{"compound": "chrysene (C18H12)", "method": "HISS", "electron band mass [mₑ]": 1.16}
{"compound": "AsCCl", "space_group": "I4mm, no. 107", "system": "external pressure of 1.5 GPa", "method": "MS2", "electron band mass [mₑ]": 0.91}
{"compound": "Ba4SSb2", "space_group": "I4/mmm, no. 139", "method": "GGA-PBEsol", "electron band mass [mₑ]": 0.26}
{"compound": "C4H5N2O3P", "space_group": "P21/c, no. 14", "system": "external pressure of 3 GPa", "method": "r²SCAN", "electron band mass [mₑ]": 2.13}
{"compound": "CaTiO3", "space_group": "Amm2", "method": "MGGAC", "electron band mass [mₑ]": 0.78}
{"compound": "C6H12N2PdS4", "space_group": "P-1", "system": "-3% biaxial strain in the (100) plane", "method": "rVV10", "remark": "doubtful", "electron band mass [mₑ]": 7.79}
{"compound": "Br6Cs2KMo", "space_group": "Fm-3m, no. 225", "method": "r2SCAN+rVV10", "remark": "doubtful", "electron band mass [mₑ]": 1.64}
{"compound": "Mg3ZnPb2S4Se2", "space_group": "P1", "system": "+1.5% biaxial strain in the (001) plane", "method": "r²SCAN", "electron band mass [mₑ]": 0.60}
{"compound": "Al2O6Te", "space_group": "P-31m, no. 162", "system": "(11-20)-plane biaxial strain: +3%, cell clamped out of plane", "method": "HSE", "electron band mass [mₑ]": 0.30}
{"compound": "CsLaO6Si2", "space_group": "P4/mmm, no. 123", "method": "rSCAN", "electron band mass [mₑ]": 0.27}
{"compound": "SnTe4Y2", "space_group": "Cm, no. 8", "system": "external pressure of 1.5 GPa", "method": "HSE", "electron band mass [mₑ]": 0.34}
{"compound": "AsCaMgPSr", "space_group": "Cmc21, no. 36", "system": "(100) biaxial strain, ε = +1.2%", "method": "GLLB-SC", "electron band mass [mₑ]": 0.39}
{"compound": "hexagonal O3Y2", "space_group": "P-3m1, no. 164", "system": "-1.2% uniaxial strain parallel to [1-100]", "method": "GGA-PBEsol", "electron band mass [mₑ]": 0.78}
{"compound": "AsBiCuK4Li", "space_group": "Cm, no. 8", "method": "AK13", "electron band mass [mₑ]": 0.79}
{"compound": "AgAlCuInSe4", "space_group": "I-4, no. 82", "method": "r2SCAN+D3(BJ)", "electron band mass [mₑ]": 0.08}
{"compound": "Sb2S3", "space_group": "P21/m", "method": "r2SCAN+D3(BJ)", "electron band mass [mₑ]": 0.31}